Calculated properties

We ran HSE06 on Mn replacing Al (Mn$_{\mathrm{Al}}$) in alpha-Al$_2$O$_3$ [R$\bar{3}$c] (charge -1, spin 5/2, about C3 symmetry, nucleus: Al with 6 O at 1.83 to 2.02 Å, 2.82 Å from the atom with the most spin, mean of 3 alike) (remark: the isotropic part lacks core polarization) and found that its isotropic ²⁷Al hyperfine coupling a is 0.24 MHz and its axial ²⁷Al hyperfine coupling b (A∥ = a + 2b) is 0.83 MHz. When Ca replacing Al (Ca$_{\mathrm{Al}}$) in 2H-AlN (charge +1, spin 1, about Cs symmetry, nucleus: Al with 4 N at 1.85 to 1.94 Å, 1.94 Å from the atom with the most spin, mean of 2 alike) is calculated with r²SCAN on HSE06 geometries (remark: the isotropic part lacks core polarization), the isotropic ²⁷Al hyperfine coupling a is -11.0 MHz and the axial ²⁷Al hyperfine coupling b (A∥ = a + 2b) is 0.35 MHz.